Computed values

[PET-OMAD-S (machine-learned potential)] rhombohedral In5SbAlN7 (space group No. 160) (remark: without LO-TO splitting): highest zone-center phonon frequency = 542 cm⁻¹
[MACE-MPA-0 (machine-learned potential)] orthorhombic Sn5Ir2Ba (space group No. 71): volume = 25.2 Å³ per atom